Calculated properties

Sr3Ga5 in Cmcm
functional: r²SCAN
n(Ga 4s) per atom summed over filled states: 1.3
occupied Ga 4s band centre relative to EF: -6.10 eV
n(Ga 4p) per atom summed over filled states: 2.5
occupied Ga 4p band centre relative to EF: -2.17 eV

Ta2PtTe7 in C2/m
functional: r2SCAN+rVV10
n(Te 5p) per atom summed over filled states: 4.2
occupied Te 5p band centre relative to EF: -3.39 eV

orthorhombic cesium nickel manganese sulfide Cs2NiMnS4 in Fddd
functional: r2SCAN+rVV10
n(S 3p) per atom summed over filled states: 4.8
occupied S 3p band centre relative to EF: -2.90 eV

triclinic copper manganese neptunium oxide CuMnNp2O8 in P-1
functional: r2SCAN+U
n(Cu 3d) per atom summed over filled states: 9.2
mean energy of the filled copper 3d states measured from the valence band edge: -2.23 eV
n(Mn 3d) per atom summed over filled states: 4.9
mean energy of the filled manganese 3d states measured from the valence band edge: -4.00 eV
n(Np 6d) per atom summed over filled states: 1.5
mean energy of the filled neptunium 6d states measured from the valence band edge: -4.20 eV

orthorhombic ZrGeTe3 in Pnma
functional: r2SCAN+rVV10
n(Zr 4d) per atom summed over filled states: 2.8
mean energy of the filled zirconium 4d states measured from the valence band edge: -2.87 eV
n(Ge 4s) per atom summed over filled states: 1.8
mean energy of the filled germanium 4s states measured from the valence band edge: -7.50 eV
n(Ge 4p) per atom summed over filled states: 2.2
n(Te 5s) per atom summed over filled states: 1.8

hexagonal YMgTl intermetallic in P-62m
functional: r²SCAN
n(Y 4d) per atom summed over filled states: 2.1
occupied Y 4d band centre relative to EF: -2.01 eV
n(Tl 6s) per atom summed over filled states: 1.4
occupied Tl 6s band centre relative to EF: -7.50 eV
n(Tl 6p) per atom summed over filled states: 3.2
occupied Tl 6p band centre relative to EF: -2.13 eV

tetragonal GdNi9In2 intermetallic in P4/mbm
functional: r²SCAN
n(In 5s) per atom summed over filled states: 1.2
occupied In 5s band centre relative to EF: -6.75 eV
n(In 5p) per atom summed over filled states: 2.5
occupied In 5p band centre relative to EF: -3.95 eV

hexagonal Sc4SbS3 in P6_3/mmc
functional: r²SCAN
n(S 3p) per atom summed over filled states: 4.8
occupied S 3p band centre relative to EF: -5.55 eV

orthorhombic Ta4W3Fe intermetallic in Pmmm
functional: r²SCAN
n(Ta 5d) per atom summed over filled states: 4.0
occupied Ta 5d band centre relative to EF: -2.37 eV
n(W 5d) per atom summed over filled states: 5.0
occupied W 5d band centre relative to EF: -2.21 eV
n(Fe 3d) per atom summed over filled states: 6.8
occupied Fe 3d band centre relative to EF: -2.00 eV

orthorhombic SmPS in Pnma
functional: r²SCAN
n(Sm 5d) per atom summed over filled states: 1.9
n(P 3p) per atom summed over filled states: 3.5
n(S 3p) per atom summed over filled states: 4.7
mean energy of the filled sulfur 3p states measured from the valence band edge: -2.69 eV

triclinic NbYON2 in P1
functional: r²SCAN
n(Y 4d) per atom summed over filled states: 1.2
mean energy of the filled yttrium 4d states measured from the valence band edge: -2.95 eV
n(Nb 4d) per atom summed over filled states: 2.8
mean energy of the filled niobium 4d states measured from the valence band edge: -3.59 eV
n(O 2p) per atom summed over filled states: 4.9
mean energy of the filled oxygen 2p states measured from the valence band edge: -3.49 eV

rhombohedral bismuth cobalt oxide Bi4Co6O19 in R3
functional: r2SCAN+U
n(O 2p) per atom summed over filled states: 4.9
occupied O 2p band centre relative to EF: -3.12 eV

tetragonal Ti8IrPd3 intermetallic in P4/mmm
functional: r²SCAN
n(Ti 3d) per atom summed over filled states: 2.9
occupied Ti 3d band centre relative to EF: -1.62 eV
n(Ir 5d) per atom summed over filled states: 8.0
occupied Ir 5d band centre relative to EF: -3.71 eV
n(Pd 4d) per atom summed over filled states: 9.2
occupied Pd 4d band centre relative to EF: -4.11 eV

monoclinic Co4Ni8Rh intermetallic in C2/m
functional: r²SCAN
n(Co 3d) per atom summed over filled states: 7.7
occupied Co 3d band centre relative to EF: -2.94 eV
n(Ni 3d) per atom summed over filled states: 8.8
occupied Ni 3d band centre relative to EF: -2.38 eV
n(Rh 4d) per atom summed over filled states: 8.4
occupied Rh 4d band centre relative to EF: -3.40 eV

tetragonal ytterbium aluminum chloride YbAl2Cl8 in I4_1/acd
functional: r2SCAN+rVV10
n(Yb 5d) per atom summed over filled states: 0.8
mean energy of the filled ytterbium 5d states measured from the valence band edge: -6.37 eV
n(Yb 4f) per atom summed over filled states: 14
mean energy of the filled ytterbium 4f states measured from the valence band edge: -0.02 eV
n(Al 3p) per atom summed over filled states: 0.8
mean energy of the filled aluminum 3p states measured from the valence band edge: -7.03 eV

cubic Y4AuGa12 intermetallic in Im-3m
functional: r²SCAN
n(Ga 4p) per atom summed over filled states: 2.1
occupied Ga 4p band centre relative to EF: -3.66 eV

tetragonal barium manganese palladium arsenide Ba2MnPd4As3 in P-4m2
functional: r²SCAN
n(Ba 5p) per atom summed over filled states: 6.0
occupied Ba 5p band centre relative to EF: -13.34 eV
n(Mn 3d) per atom summed over filled states: 5.4
occupied Mn 3d band centre relative to EF: -3.70 eV
n(Pd 4d) per atom summed over filled states: 9.4
occupied Pd 4d band centre relative to EF: -3.25 eV

tetragonal MnNiPtZn intermetallic in I-4m2
functional: r²SCAN
n(Mn 3d) per atom summed over filled states: 5.6
occupied Mn 3d band centre relative to EF: -3.31 eV
n(Ni 3d) per atom summed over filled states: 9.0
occupied Ni 3d band centre relative to EF: -1.71 eV
n(Pt 5d) per atom summed over filled states: 9.2
occupied Pt 5d band centre relative to EF: -4.00 eV

tetragonal La2Au2Zn intermetallic in P4/mbm
functional: r²SCAN
n(La 5d) per atom summed over filled states: 2.4
occupied La 5d band centre relative to EF: -2.35 eV
n(La 4f) per atom summed over filled states: 0.2
occupied La 4f band centre relative to EF: -2.18 eV
n(Au 5d) per atom summed over filled states: 9.5
occupied Au 5d band centre relative to EF: -5.18 eV

monoclinic IrY4SeS2 in P2/m
functional: r²SCAN
n(Y 4d) per atom summed over filled states: 2.0
occupied Y 4d band centre relative to EF: -3.32 eV
n(Ir 5d) per atom summed over filled states: 8.1
occupied Ir 5d band centre relative to EF: -2.64 eV
n(Se 4p) per atom summed over filled states: 4.6
occupied Se 4p band centre relative to EF: -4.74 eV

tetragonal scandium zirconium zinc oxide ScZr2ZnO in P4/mmm
functional: r²SCAN
n(O 2p) per atom summed over filled states: 4.8
occupied O 2p band centre relative to EF: -7.57 eV

LaSbSe in P4/nmm
functional: r2SCAN+rVV10
n(Se 4p) per atom summed over filled states: 4.6
occupied Se 4p band centre relative to EF: -2.69 eV

tetragonal Ba2MgPt4Zn3 intermetallic in P-4m2
functional: r²SCAN
n(Ba 5p) per atom summed over filled states: 6.0
occupied Ba 5p band centre relative to EF: -13.43 eV
n(Pt 5d) per atom summed over filled states: 9.4
occupied Pt 5d band centre relative to EF: -3.06 eV
n(Zn 3d) per atom summed over filled states: 10
occupied Zn 3d band centre relative to EF: -7.28 eV

monoclinic LiSH·H2O in C2/m
functional: r2SCAN+rVV10
n(O 2p) per atom summed over filled states: 5.1
mean energy of the filled oxygen 2p states measured from the valence band edge: -4.86 eV
n(H 1s) per atom summed over filled states: 0.5
mean energy of the filled hydrogen 1s states measured from the valence band edge: -6.47 eV
n(S 3p) per atom summed over filled states: 4.9
mean energy of the filled sulfur 3p states measured from the valence band edge: -1.17 eV

monoclinic PtTe4Cl in C2/m
functional: r2SCAN+rVV10
n(Cl 3p) per atom summed over filled states: 5.5
mean energy of the filled chlorine 3p states measured from the valence band edge: -3.07 eV

tetragonal La2Ir4Ga3Al intermetallic in P-4m2
functional: r²SCAN
n(La 5d) per atom summed over filled states: 2.0
occupied La 5d band centre relative to EF: -3.00 eV
n(La 4f) per atom summed over filled states: 0.2
occupied La 4f band centre relative to EF: -2.06 eV
n(Ir 5d) per atom summed over filled states: 8.1
occupied Ir 5d band centre relative to EF: -2.65 eV

orthorhombic calcium zinc silicide Ca2ZnSi3 in Imm2
functional: r²SCAN
n(Zn 3d) per atom summed over filled states: 9.9
occupied Zn 3d band centre relative to EF: -7.76 eV
n(Si 3p) per atom summed over filled states: 3.6
occupied Si 3p band centre relative to EF: -3.13 eV

monoclinic TaOI2Br in C2/m
functional: r2SCAN+rVV10
n(Ta 5d) per atom summed over filled states: 2.8
mean energy of the filled tantalum 5d states measured from the valence band edge: -3.79 eV
n(O 2p) per atom summed over filled states: 4.8
mean energy of the filled oxygen 2p states measured from the valence band edge: -4.26 eV
n(I 5p) per atom summed over filled states: 5.1
mean energy of the filled iodine 5p states measured from the valence band edge: -2.06 eV

monoclinic Y2IrGa intermetallic in P2_1/m
functional: r²SCAN
n(Ga 4p) per atom summed over filled states: 2.3
occupied Ga 4p band centre relative to EF: -2.21 eV

tetragonal La2PdGa7 intermetallic in P-4m2
functional: r²SCAN
n(Ga 4s) per atom summed over filled states: 1.0
occupied Ga 4s band centre relative to EF: -6.97 eV
n(Ga 4p) per atom summed over filled states: 2.1
occupied Ga 4p band centre relative to EF: -3.51 eV

triclinic C11H8N2OPbS in P-1
functional: r2SCAN+rVV10
n(N 2p) per atom summed over filled states: 3.6
mean energy of the filled nitrogen 2p states measured from the valence band edge: -4.23 eV
n(H 1s) per atom summed over filled states: 0.7
mean energy of the filled hydrogen 1s states measured from the valence band edge: -6.00 eV
n(Pb 6s) per atom summed over filled states: 1.9
mean energy of the filled lead 6s states measured from the valence band edge: -6.29 eV

trigonal potassium protactinium tantalum oxide K3PaTa2O9 in P-3m1
functional: r²SCAN
n(K 3p) per atom summed over filled states: 6.0
mean energy of the filled potassium 3p states measured from the valence band edge: -11.43 eV
n(Pa 6d) per atom summed over filled states: 1.7
mean energy of the filled protactinium 6d states measured from the valence band edge: -2.92 eV
n(Pa 5f) per atom summed over filled states: 1.5
mean energy of the filled protactinium 5f states measured from the valence band edge: -1.77 eV